| compound | case | functional | remark | result |
|---|---|---|---|---|
| a-InGaO (In:Ga = 1:2) | O atom (bonded to 3 Ga; 2.77 Å from the defect) at interstitial H (charge +1; as a hydroxyl; nearest metals Ga at 2.2 Å, Ga at 2.4 Å, Ga at 2.5 Å, In at 2.9 Å and Ga at 3.3 Å) | DFT (r2SCAN) | such values missed their lab check; a learned potential made the glass | ¹⁷O quadrupole coupling constant (C_Q) 6.68 MHz; quadrupole asymmetry parameter η 0.06 |
| amorphous Ga-Zn oxide (Ga:Zn = 5:1) | O atom (bonded to 2 Ga and 1 Zn at 1.87 to 1.99 Å) (the higher in coupling of 2 such), defect-free, quenched sample 7 | r2SCAN with semicore states | such values missed their lab check; a learned potential made the glass | ¹⁷O quadrupole coupling constant (C_Q) 5.44 MHz |
| a-GaZnO (Ga:Zn = 1:1) | O atom (of a hydroxyl; neighbours Zn at 1.96 Å (which has 3 O), Zn at 2.13 Å (4 O), Zn at 2.25 Å (4 O); H at 0.984 Å; 0.98 Å from the defect) at an O vacancy holding two H (charge +2; as one H on metal and a hydroxyl; the missing O was bonded to 1 Ga and 2 Zn; nearest metals Ga at 1.7 Å, Zn at 2.1 Å, Zn at 2.1 Å, Zn at 2.9 Å and Zn at 3.8 Å) | HSE06 on r2SCAN geometries | such values missed their lab check; a learned potential made the glass | ¹⁷O quadrupole coupling constant (C_Q) -4.83 MHz; quadrupole asymmetry parameter η 0.50 |
| amorphous mixed oxide of indium, gallium and zinc in the atomic proportions 3:2:1 | O atom (bonded to 2 In and 1 Ga; 3.95 Å from the defect) at an O vacancy holding two H (charge +2; as one H on metal and a hydroxyl; the missing O was bonded to 2 In and 2 Ga; nearest metals Ga at 1.7 Å, In at 2.3 Å, In at 2.4 Å, Ga at 2.6 Å and In at 3.5 Å) | DFT (r2SCAN) | such values missed their lab check; a learned potential made the glass; the sign means little, as η is near 1 | ¹⁷O quadrupole coupling constant (C_Q) -5.58 MHz; quadrupole asymmetry parameter η 0.95 |
| a-InGaO (In:Ga = 2:1) | O atom (bonded to 2 In and 2 Ga at 1.99 to 2.48 Å), quenched, defect-free, sample ID 8 | LAK on r2SCAN geometries | such values missed their lab check; a learned potential made the glass | ¹⁷O quadrupole coupling constant (C_Q) 2.28 MHz |
| amorphous In-Ga-Zn oxide (In:Ga:Zn = 1:4:1) | O atom (bonded to 1 In, 1 Ga and 1 Zn; 3.40 Å from the defect) at interstitial H (charge -1; as H on metal; nearest metals In at 1.9 Å, Ga at 1.9 Å, Zn at 2.6 Å, Ga at 2.8 Å and Zn at 3.1 Å) | LAK on r2SCAN geometries | such values missed their lab check; a learned potential made the glass; usually not the lowest form at this charge; includes a lasting rearrangement of the glass | ¹⁷O quadrupole coupling constant (C_Q) 5.24 MHz |
| amorphous mixed oxide of indium, gallium and zinc in the atomic proportions 2:3:1 | O atom (bonded to 1 In and 2 Ga; 2.10 Å from the defect) at interstitial H (charge +1; as a hydroxyl; nearest metals Zn at 2.3 Å, Ga at 2.6 Å, In at 2.6 Å, In at 2.7 Å and Ga at 2.9 Å) | HSE06 on r2SCAN geometries | such values missed their lab check; a learned potential made the glass | ¹⁷O quadrupole coupling constant (C_Q) 5.77 MHz |
| a-InGaO (In:Ga = 1:5) | O atom (bonded to 3 Ga at 1.88 to 1.95 Å), quenched, defect-free, sample ID 4 | r2SCAN with semicore states | such values missed their lab check; a learned potential made the glass | ¹⁷O quadrupole coupling constant (C_Q) 3.13 MHz |